Simulation summary

r²SCAN+rVV10 gives the short-circuited Ru(0001)/Pca2_1-HfO2(111)/Ru(0001) heterostructure (6 cation planes thick, hcp Ru strained to fit the film, abrupt single-domain model, polarization counted from cubic fluorite, with 1/2 O added and 1/2 H added for each outermost cation at its top interface, polarized toward the top interface) (remark: not checked against measurements; includes any change in the interface's reconstruction) an energy change from the stoichiometric interface (relative to O2 and H2 at 0 K, uncorrected) of -3.28 eV per OH added.